Calculated properties

When trigonal Ti5Mn7 (11-22) (P-3m1, #164) is calculated with DFT (r2SCAN), the work function is 3.92 eV. We ran DFT (r2SCAN) on rhombohedral ordered ErGa0.5Al1.5 (11-23) (R-3m, #166) and found that its work function is 3.70 eV. We ran DFT (r2SCAN) on hexagonal Zr3Ru3Ge2B (10-12) (P-62m, #189) and found that its work function is 3.76 eV. We ran DFT (r2SCAN) on tetragonal ThRuSi3 (100) (I4mm, #107) and found that its work function is 4.00 eV. We ran DFT (r2SCAN) on trigonal Zr2O (11-21) (P-31m, #162) and found that its work function is 3.50 eV. When trigonal Cu2PdTe6 (0001) (P-31m, #162) is calculated with r2SCAN+rVV10, the work function is 5.04 eV. When tetragonal Ti2Nb3Mo4 (101) (I4/mmm, #139) is calculated with DFT (r2SCAN), the work function is 3.76 eV. When cubic Gd3GaN (110) (Pm-3m, #221) is calculated with DFT (r2SCAN), the work function is 2.66 eV. We ran DFT (r2SCAN) on orthorhombic ordered Ta0.5Nb0.5 (111) (Cmmm, #65) and found that its work function is 4.70 eV. We ran DFT (r2SCAN) on orthorhombic Ta2Be3 (021) (Cmcm, #63) and found that its work function is 4.65 eV. We ran DFT (r2SCAN) on hexagonal SrLaPt8B2 (10-11) (P6/mmm, #191) and found that its work function is 4.16 eV. When orthorhombic EuMn2O5 (100) (Pbam, #55) is calculated with DFT (r2SCAN), the work function is 4.55 eV. We ran DFT (r2SCAN) on the (20-1) surface of Ca2PtCu (P21/m) and found that its work function is 2.87 eV. When monoclinic Zr2Ni6Cu (011) (C2/m, #12) (ISPIN = 1) is calculated with DFT (r2SCAN), the work function is 4.20 eV. When the (100) surface of Pd6Au5Bi (Immm) is calculated with RPBE, the work function is 4.80 eV. When the (101) surface of Pd2B (Pnnm) is calculated with DFT (r2SCAN), the work function is 5.10 eV. When monoclinic Th4Ge3N2 (20-3) (C2/m, #12) is calculated with r2SCAN+rVV10, the work function is 3.68 eV. We ran DFT (r2SCAN) on orthorhombic Rh5Ge3 (010) (Pbam, #55) and found that its work function is 4.58 eV. We ran r2SCAN+rVV10 on cubic Sc2RuRh (331) (Fm-3m, #225) and found that its work function is 3.89 eV. When tetragonal Mn5Ga3 (113) (P4/mmm, #123) is calculated with DFT (r2SCAN), the work function is 4.31 eV. When tetragonal Zr4NbGa3 (101) (I4/mcm, #140) is calculated with DFT (r2SCAN), the work function is 3.63 eV. When hexagonal LaAu2 (11-22) (P6/mmm, #191) is calculated with DFT (r2SCAN), the work function is 3.23 eV. When orthorhombic Y2MgGe2 (101) (Cmmm, #65) is calculated with DFT (r2SCAN), the work function is 3.71 eV. We ran rev-vdW-DF2 on trigonal Ga2As2Te5 (0001) (P-3m1, #164) and found that its work function is 4.77 eV.